DFT results

Compound & Symmetry & System & experiment & Functional & Remark & Result \\
\hline
triclinic Tl5In3Zr2Te8 & P1 & - & - & SOGGA11 & doubtful: it includes the strain energy of another functional's geometry & alloy formation enthalpy from the C2/m parent compounds Tl4ZrTe4 and In4ZrTe4 8.150 meV/atom \\
orthorhombic In2STe2 & Imm2 & - & - & PBEsol & - & formation energy -0.34 eV/atom \\
orthorhombic WMo3CrC5 & Amm2 & Cr-site Cu, on 1 of 5 sublattice sites & - & r2SCAN & - & unit-cell edge length a 2.794 Å; lattice parameter b 2.890 Å; lattice parameter c 24.82 Å; average distance from the dopant site to its 6 nearest neighbors 2.246 Å; change in cell volume per atom 0.573 % \\
Tl2CrFeF6 & I4/mmm & neutral Li interstitial, 30-atom cell & - & PBEsol & - & total magnetic moment per cell 23 μB \\
orthorhombic YAsO (100) & Imm2 & 5.9 Å thick film & - & BLYP & doubtful: the cell's symmetry or starting geometry may have kept it from a lower structure & near-Fermi-level density of states (DOS, window half-width ≈ 0.2 eV) 0.296 states/eV per atom \\
monoclinic Ta4Nb2TiC7 & Cm & neutral C vacancy (site 7 of 7), 42-atom supercell, referenced to the pure elements & - & r2SCAN+rVV10+SOC & doubtful: it includes the strain energy of another functional's geometry & defect formation energy 0.69 eV \\
monoclinic LaCu2F6 & C2/m & - & - & PBEsol & - & near-Fermi-level density of states (DOS, window half-width ≈ 0.2 eV) 0.304 states/eV per atom; degree of spin polarisation around E_F -100 %; Hill-averaged shear modulus G_H 14.55 GPa; E_VRH 39.66 GPa; maximum spin magnetic moment on a single atom 0.411 μB; ν_VRH 0.362 \\
monoclinic KAl2NbO6 (001) & C2/c & 8.5 Å thick film & - & HSE06 & - & IP 7.08 eV \\
hexagonal RuNi2Cu (11-20) & P-6m2 & 3.8 Å thick film & - & PBEsol & - & surface energy 2.69 J m⁻² \\
tetragonal BaSr3Rh4Co4Sn8 & I4mm & - & - & PBEsol & - & cell volume per atom 20.9 Å3/atom \\
hexagonal La3Au2Ag3 & P-62m & neutral Au-on-Ag antisite, 24-atom supercell, referenced to the pure elements & - & AM05 & doubtful: it includes the strain energy of another functional's geometry & defect formation energy -0.73 eV \\
rhombohedral BaRhPd2Ga4 (11-20) & R-3m & 4.2 Å thick film & - & r2SCAN & - & near-Fermi-level density of states (DOS, window half-width ≈ 0.2 eV) 0.635 states/eV per atom \\
CrSeBr & - & Se-site Sb in a sheet, on 1 of 12 sublattice sites & - & r2SCAN & - & total magnetic moment per cell 37 μB; maximum spin magnetic moment on a single atom 3.219 μB \\
orthorhombic Y5Co2Si & Fmmm & Co-site Fe (site 1 of 2), on 1 of 8 sublattice sites & - & HSE06 & doubtful: the cells may be in different spin or electronic states, so their differences needn't come from the stated change & ΔE_sub -4.12 eV \\
monoclinic Ti4CoPt3Si4 & Pm & neutral Ti vacancy (next to 1 Co, 5 Pt, 5 Si and 4 Ti), 24-atom supercell & - & HSE06 & - & near-Fermi-level density of states (DOS, window half-width ≈ 0.4 eV) 0.427 states/eV per atom \\
monoclinic Fe2Zr2CSi2 (100) & C2/m & 11.9 Å thick film & - & PBEsol & - & near-Fermi-level density of states (DOS, window half-width ≈ 0.2 eV) 0.640 states/eV per atom; degree of spin polarisation around E_F -3.64 %; maximum spin magnetic moment on a single atom 1.651 μB \\
orthorhombic LaIrGe2 (001) & Cmcm & 8.7 Å thick film & - & PBEsol & - & surface energy 1.22 J m⁻² \\
corundum-type In2O3 & R-3c & - & band gap 3.0 eV (corundum type, approximate) & HSE06 & - & calculated widest band gap in the vicinity of the Fermi level 2.782 eV; calculated occupied-unoccupied gap 2.782 eV \\
CsLiMgS2 & C2/m & P substituting for S (5-fold site), 1 in 12 & - & r2SCAN & - & total magnetic moment per cell 1 μB; maximum spin magnetic moment on a single atom 0.507 μB \\
monoclinic Nb8Fe2PdSb4 & C2 & Nb-site Mo, on 1 of 16 sublattice sites & - & r2SCAN & doubtful: the cells may differ in a second way, such as a distortion that only some of them made, so their differences needn't come from the stated change & average distance from the dopant site to its 2 nearest neighbors 2.588 Å \\
tetragonal IrNi4 (110) & I4/m & 11.9 Å thick film & - & LDA & doubtful: the smearing may have much effect on the result & magnetic moment per atom 0.03 μB/atom \\
tetragonal Nb2RuSi2 (100) & P4/mbm & 9.1 Å thick film & - & HISS & - & calculated bandgap 0.00 eV \\
tetragonal FeCo4Al3 (110) & P4/mmm & 10.0 Å thick film & - & r2SCAN & - & magnetic moment per atom 0.81 μB/atom \\
monoclinic CaLa2HfO6 (010) & P2_1/c & 6.0 Å thick film & - & HISS+SOC & - & calculated bandgap 4.87 eV \\
rhombohedral Sb4Te3 & R-3m & - & - & B3LYP & doubtful & calculated widest band gap in the vicinity of the Fermi level 0.600 eV; calculated occupied-unoccupied gap 0.600 eV \\
tetragonal V2Co2Au & P4/mbm & neutral Au vacancy, 30-atom supercell & - & r2SCAN & - & mean outward relaxation of the nearest neighbours around the defect -0.041 Å; maximum displacement of a host atom from its unrelaxed position 0.149 Å \\
Cu3Au-type CrPt3 (311) & - & 5.8 Å thick film & - & PBEsol & - & magnetic moment per atom 0.72 μB/atom \\
orthorhombic BeGeN2 (010) & Pna2_1 & 8.9 Å thick film & - & vdW-DF2 & - & IP 6.41 eV \\
monoclinic BeZn3SeTe3 (010) & Cm & 6.2 Å thick film & - & PBEsol+D3(BJ) & doubtful: it includes the strain energy of another functional's geometry & surface energy 0.65 J m⁻² \\
orthorhombic ZrSc2Pt3Zn3 & Amm2 & - & - & r2SCAN & - & polycrystalline shear wave velocity 1.730 km s⁻¹; Debye temperature from elastic wave velocities 225.4 K \\
hexagonal MoN & P6_3/mmc & - & - & AM05 & - & near-Fermi-level density of states (DOS, window half-width ≈ 0.4 eV) 0.450 states/eV per atom \\
orthorhombic V2CuNi5 & Cmmm & - & - & PBEsol & doubtful: it relaxed to a cell whose proportions differ from the given one's by over 8% & near-Fermi-level density of states (DOS, window half-width ≈ 0.4 eV) 0.807 states/eV per atom; alloy formation enthalpy from the I4/mmm parent compounds VNi3 and VCu3 -5.321 meV/atom \\